DFT results

crystal & case & theory & remark & thermodynamically stable charge state across the entire band gap of Si [e] \\
\hline
B on Si's site near the interface of SiO2 on Si(001) (model 3) & 7.7 Å into the Si from interface 1 & HSE & one site in one model; shallow levels aren't counted & -1 \\